{"formula": "AsI3", "sg": "R-3", "xc": "HSE06@PBE", "theoretical bandgap [eV]": 2.66, "lab value": "band gap = 2.54 eV (single crystal, linear extrapolation to 0 K)"}
{"formula": "W2GeSi3", "sg": "Amm2", "case": "(010) surface, 6.9 Å film", "xc": "rev-vdW-DF2", "theoretical bandgap [eV]": 0.00}
{"formula": "ordered Cd₀.₅Hg₀.₅Se", "sg": "No. 156", "case": "(112̄0) slab, 4.4 Å film", "xc": "PBE", "theoretical bandgap [eV]": 1.69}
{"formula": "ordered Mg₀.₇₅Zn₀.₂₅O", "sg": "No. 47", "xc": "HSE03", "theoretical bandgap [eV]": 4.63}